r2SCAN+SOC predicts that a neutral Ag-on-Ca antisite in CaYAgCu intermetallic in F$\bar{4}$3m, no. 216 (32 atoms per supercell) has a N(E) within ~0.4 eV of E$_{F}$ of 0.680 states/eV per atom.
BEEF-vdW predicts that a (010)-oriented surface of tantalum molybdenum silicide TaMoSi in Ima2, no. 46 (thickness t = 12.0 Å) has a computed bandgap energy of 0.0 eV.
PBEsol predicts that a W-on-Mn substitution in orthorhombic MnAl$_{6}$ (1-in-4 replacement) has an energy of substitution of 1.1 eV.
r2SCAN+rVV10 predicts that neutral interstitial B in Ti$_{3}$Al intermetallic in I4/mmm, no. 139 (36 atoms per supercell) has a N(E) within ~0.4 eV of E$_{F}$ of 0.953 states/eV per atom.
vdW-DF2 gives a neutral Zr monovacancy (site 3 of 4) in Zr$_{4}$VC$_{2}$N$_{3}$ in Imm2, no. 44 (30 atoms per supercell) a N(E) within ~0.4 eV of E$_{F}$ of 0.335 states/eV per atom.
MEAM (force field) gives TiPd$_{8}$ intermetallic in I4/mmm, no. 139 a lowest zone-centre optic mode frequency (negative when imaginary) of 110.8 cm-1.
rev-vdW-DF2 gives a sheet of SnSi4C3Ge2 in Imm2 (2 layers) (remark: doubtful) a work function φ of 4.3 eV.
rVV10 predicts that a neutral S monovacancy (next to 2 Sn and 1 Zr) in zirconium tin sulfide ZrSnS$_{4}$ in C2/m, no. 12 (supercell size: 36 atoms, reference: pure elements) has a defect formation enthalpy ΔH$_{f}$ of 2.2 eV.
r2SCAN gives a neutral Si monovacancy (5-fold site) in magnesium lanthanum rhodium silicide MgLa$_{2}$Rh$_{4}$Si$_{3}$ in P$\bar{4}$m2, no. 115 (supercell size: 30 atoms, reference: pure elements) a defect formation enthalpy ΔH$_{f}$ of 3.3 eV.
PBEsol predicts that Cd2Zn3HgS3Se3 in Cm has a volume per atom of 24 Å³ per atom.
HSE06 gives a (10-10) film of TaAu5 (about 13 Å thick ({11-20} on the underlying hexagonal axes)) a computed bandgap energy of 0.0 eV.
HSE06 predicts that a (100)-oriented surface of Ga$_{5}$P$_{2}$As$_{2}$Sb in C2, no. 5 (thickness t = 17.9 Å) has an EA of 3.5 eV.
MS-B86bl predicts that a free-standing 2D crystal of platinum niobium sulfide PtNb$_{2}$S$_{6}$ (remark: doubtful) has a work function φ of 5.5 eV.
PET-OMat-S (machine-learned potential) predicts that the copper aluminum telluride CuAlTe$_{2}$ in P3m1, no. 156 has a volume per atom of 28 Å³ per atom.
PBEsol predicts that an As-on-P substitution (next to 2 Sc and 4 Zr) in scandium zirconium phosphide ScZrP$_{2}$ in P4/mmm, no. 123 (1-in-16 replacement) has a N(E) within ~0.4 eV of E$_{F}$ of 0.330 states/eV per atom.
PBEsol predicts that Ti$_{3}$WGeSi$_{7}$ in P2, no. 3 has a N(E) within ~0.4 eV of E$_{F}$ of 0.311 states/eV per atom.
SevenNet-0 (machine-learned potential) gives Cd$_{8}$S$_{2}$O$_{3}$SeTe$_{2}$ in Pmm2, no. 25 (remark: doubtful: it relaxed to a cell whose proportions differ from the given one's by over 8%) a Debye temperature from elastic constants of 150.7 K.
WC predicts that a neutral S monovacancy (site 2 of 3) in WSn$_{3}$S$_{4}$Se$_{4}$ in Cm, no. 8 (24 atoms per supercell) has a N(E) within ~0.4 eV of E$_{F}$ of 0.384 states/eV per atom.
HSE06 predicts that a (110)-oriented surface of HfTiNbSn intermetallic in P4mm, no. 99 (thickness t = 9.9 Å) has a work function φ of 4.4 eV.
r2SCAN gives a (001)-oriented surface of mcbirneyite (Cu$_{3}$V$_{2}$O$_{8}$) (thickness t = 12.1 Å) an average nearest-neighbor distance of 1.753 Å, an extent of the slab's atomic coordinates along the surface normal of 10.59 Å and a shortest interatomic distance d$_{min}$ of 1.662 Å.
HSE06 predicts that a Cl-on-Te substitution (next to 1 Ti and 2 Zr) in a sheet of zirconium titanium telluride Zr$_{3}$TiTe$_{8}$ (1-in-24 replacement) has a work function φ of 4.7 eV.
r2SCAN predicts that SrC2 in C2/m has a computed bandgap energy of 2.8 eV.
r2SCAN gives Cd substituting for Ag (10-fold site) in LaAg9Zn3 in P-1 (1 in 18) an energy of substitution of 0.0 eV.
r2SCAN+D3(BJ) gives a (001)-oriented surface of barium titanium sulfide BaTiS$_{4}$ in C2/c, no. 15 (thickness t = 8.3 Å) a γ$_{surf}$ of 0.4 J/m^2.